DFT results

| compound | case | functional | remark | Burstein–Moss shift of the undoped host at the same electron concentration in the rigid-band approximation [eV] | optical effective mass for the same electron doping modeled by a rigid Fermi-level shift in the undoped host [m₀] | unscreened ħω_p (undoped host, rigid bands, same electron concentration) [eV] |
|---|---|---|---|---|---|---|
| InGaZnO4 (R3m) with Sn on 11.1% of the Ga sites (1.4×10²¹ cm⁻³) | crystal with Ga and Zn in separate layers, periodic array of neutral dopants, at the undoped r2SCAN lattice, no spin-orbit coupling | LAK on r2SCAN geometries | the same calculation in HSE06 missed its lab check | 1.323 | 0.466 | 2.01 |